DFT results

formula, system, theory, remark, result
isolated slab with 5 metal-atom layers built from bulk ferroelectric Pca21 HfO2 in the (111) orientation, "polar axis c, 1×2 cell, with 1 × (F⁻ added on the positive face and O replaced by F on the negative face) per 90 Å² cell", r²SCAN+rVV10, not checked against measurements, mean bond length of O bound to 4 cations (at the polarization's positive face) 2.17 Å; mean Bader charge of O bound to 4 cations (at the polarization's positive face) -1.35 e
isolated slab with 5 metal-atom layers built from bulk ferroelectric Pca21 Hf0.5Zr0.5O2 in the (111) orientation, "polar axis c, Hf and Zr in alternate planes, with 1 HCl taken up on each face per 45 Å² cell", r²SCAN+rVV10, not checked against measurements, mean bond length of O bound to 4 cations (at the polarization's negative face) 2.19 Å; mean Bader charge of O bound to 4 cations (at the polarization's negative face) -1.33 e; mean bond length of OH bound to 2 cations (at the polarization's negative face) 2.15 Å; mean Bader charge of OH bound to 2 cations (at the polarization's negative face) -0.69 e
a free-standing (010) film of 6 cation layers cut from polar orthorhombic (Pca21) ZrO2, "polar axis c, with 2 × (O added as a peroxide) on each face per 27 Å² cell", r²SCAN+rVV10, not checked against measurements, mean bond length of O bound to 4 cations (at the surface) 2.19 Å; mean Bader charge of O bound to 4 cations (at the surface) -1.35 e; mean bond length of peroxide O bound to 1 cation (at the surface) 1.97 Å; mean Bader charge of peroxide O bound to 1 cation (at the surface) -0.59 e; mean bond length of peroxide O bound to 2 cations (at the surface) 2.15 Å; mean Bader charge of peroxide O bound to 2 cations (at the surface) -0.65 e